[HISS + one-dimensional multiphonon theory with HSE06 coupling] 4H-silicon carbide, substitutional platinum on the silicon site (Pt_Si), at the h site of Si, total magnetic moment 0 μ_B for q = +2 and 1 μ_B for q = +1 (remark: such values missed their lab check badly, and real capture can be far faster): direct multiphonon hole capture cross-section at 300 K, charge state +1 = 7.7e-20 cm²
[DD-r2SCAN + one-dimensional multiphonon theory with HSE06 coupling] m-hafnium oxide, substitutional nitrogen on the oxygen site (N_O), O site, CN = 3 (Hf), d_avg = 2.08 Å, M = 1 μB (q = +2), 0 μB (q = +1), metastable at q = +2 (remark: one charge is never the lowest (negative U); the host also self-traps holes; such values missed their lab check badly, and real capture can be far faster): direct multiphonon hole capture cross-section at 300 K, charge state +1 = 1.4e-18 cm²
[r2SCAN + one-dimensional multiphonon theory with HSE06 coupling] β-silicon nitride (space group P6_3/m), substitutional selenium on the nitrogen site (Se_N), N site, CN = 3 (Si), d_avg = 1.74 Å, M = 0 μB (q = +1), 1 μB (q = 0), metastable at q = 0 (remark: one charge is never the lowest (negative U); from an extrapolated curve; near or past the s-wave limit, so it only shows fast capture; such values missed their lab check badly, and real capture can be far faster): direct non-radiative multiphonon capture cross-section for electrons at 300 K, defect initially in charge state +1 = 1.7e-12 cm²
[HSE06 + one-dimensional multiphonon theory] wurtzite gallium nitride (space group P6_3mc), substitutional cobalt on the gallium site (Co_Ga), N↑ − N↓ equivalent to 4 μB at q = 0 and 3 μB at q = -1 (remark: from an extrapolated curve; other routes probably dominate; such values missed their lab check badly, and real capture can be far faster): direct multiphonon hole capture cross-section at 300 K, charge state -1 = 3.5e-19 cm², direct multiphonon hole capture cross-section at 150 K, charge state -1 = 3.9e-19 cm², direct multiphonon hole capture cross-section at 450 K, charge state -1 = 5.6e-19 cm², nonradiative hole capture coefficient at 300 K, direct multiphonon emission, for a centre initially in charge state -1 = 3.5e-12 cm³/s, activation energy of the hole capture cross section near 300 K for charge state -1 = 0.02 eV